{"compound": "cubic Y2O3", "space_group": "Ia-3", "system": "Ca on Y's site next to Ca on Y's site, charge -1, spin 1/2, on the Y site with 6 O at a mean 2.28 Å and the Y site with 6 O at a mean 2.28 Å, about C1 symmetry, nucleus: Ca with 6 O at 2.24 to 2.63 Å, part of the defect, 2.63 Å from the atom with the most spin", "method": "hybrid DFT (HSE06)", "remark": "this charge is never the stable one; the isotropic part lacks core polarization", "⁴³Ca Fermi-contact hyperfine constant [MHz]": 4.24, "anisotropic ⁴³Ca hyperfine constant b (A∥ = a + 2b) [MHz]": -0.97}
{"compound": "wurtzite GaN", "space_group": "P63mc", "system": "As on N's site next to Ca on Ga's site, charge 0, spin 1/2, about C3v symmetry, nucleus: Ca with 4 N at 2.19 to 2.50 Å and 1 As at 2.63 Å, part of the defect, 2.63 Å from the atom with the most spin", "method": "DD-PBE0 on HSE06 geometries", "remark": "the isotropic part lacks core polarization", "⁴³Ca Fermi-contact hyperfine constant [MHz]": -19.4, "anisotropic ⁴³Ca hyperfine constant b (A∥ = a + 2b) [MHz]": -5.71}